[r²SCAN+rVV10] Rb2KBi2ScS6 (space group #164): mass per unit volume = 4.54 g cm⁻³, decomposition energy (negative if stable) = 23 meV per atom, cohesive energy Ec = 3.81 eV/atom
[DFT-PBEsol] Nb2ReB2 (niobium rhenium boride) (space group #127): mass per unit volume = 11.07 g cm⁻³, decomposition energy (negative if stable) = -27 meV per atom, total DOS at the Fermi energy = 0.36 per eV per atom
[DFT (r2SCAN)] ZrNi2B2C (space group #129): mass per unit volume = 6.62 g cm⁻³, cohesive energy Ec = 6.33 eV/atom, total DOS at the Fermi energy = 0.387 per eV per atom
[DFT (r2SCAN)] Al3BS6 (space group #4): mass per unit volume = 2.51 g cm⁻³, cohesive energy Ec = 4.50 eV/atom
[r²SCAN+rVV10] BiInS3 (bismuth indium sulfide) (space group #62): mass per unit volume = 5.84 g cm⁻³, decomposition energy (negative if stable) = -6 meV per atom, cohesive energy Ec = 3.49 eV/atom
[DFT (r2SCAN)] Ba2BiAlO6 (space group R-3m): mass per unit volume = 7.07 g cm⁻³, cohesive energy Ec = 5.12 eV/atom
[r²SCAN+U] La2Ni2O7 (lanthanum nickel oxide) (space group #227): mass per unit volume = 6.25 g cm⁻³, total DOS at the Fermi energy = 0.114 per eV per atom
[DFT (r2SCAN)] HfZr3O6S2 (space group #54): mass per unit volume = 6.81 g cm⁻³, decomposition energy (negative if stable) = 41 meV per atom, cohesive energy Ec = 7.11 eV/atom